crystal, symmetry, functional, result
Ga2InP3, "I-4m2, tetragonal", PBEsol, formation energy -0.31 eV/atom
ordered Ge0.625Si0.375, "P3m1, trigonal", PBEsol, volume 21.6 Å³/atom
Mo4SSeTe6, Pm, HSEsol, calculated smallest direct gap 1.213 eV
Pb2K, "Fd-3m, cubic", PBE, bulk modulus 23 GPa